Simulation summary

Compound	Case	Method	Remark	Result
thermal ALD of NiSi on Ni/Si-terminated NiSi(010) (axes b < a < c) from Ni(dmap)2, then SiH3CH3	doses: 10 Pa for 2 s then 100 Pa for 10 s, with 5 s purges, dmap: 1-dimethylamino-2-propoxide	a mean-field microkinetic model on optB88-vdW//rev-vdW-DF2 (worse than guessing on published processes)	this model missed its lab check; growth from the precursor alone may be false; the precursor already loosens a ligand as it lands; the model has no sink for the precursor's carbon, so any that stays limits growth; saturation is unsure, as dense layers rebuild the surface; unlimited, CVD-like growth from an endless supply of gas, with solid C favoured; the amount may depend on the film's assumed reach; not yet steady	net Ni growth per cycle (300 °C) 41 atoms/nm²; net Si growth per cycle (300 °C) 46 atoms/nm²
thermal ALD of Ni on Ni(111) from Ni(CH2CHCH2)2, then N2O	doses: 10 Pa for 2 s then 100 Pa for 10 s, with 5 s purges	a mean-field microkinetic model on rev-vdW-DF2 (worse than guessing on published processes)	this model missed its lab check; may miss an oxide, with no Hubbard U; the model has no sink for the precursor's carbon, so any that stays limits growth; self-limited growth, with solid C favoured; not yet steady	net Ni growth per cycle (200 °C) 0.52 atoms/nm²
thermal ALD of Ni2Si on Ni-terminated δ-Ni2Si(100) (axes b < a < c) from Ni(PF3)4, then SiH4, then H2	doses: 10 Pa for 2 s then 100 Pa for 10 s then 100 Pa for 10 s, with 5 s purges	a mean-field microkinetic model on optB88-vdW//rev-vdW-DF2 (worse than guessing on published processes)	this model missed its lab check; growth from the precursor alone may be false; saturation is unsure, as dense layers rebuild the surface; unlimited, CVD-like growth from an endless supply of gas, off the film's composition; not yet steady	net Ni growth per cycle (400 °C) 0.82 atoms/nm²; net Si growth per cycle (400 °C) 1.6 atoms/nm²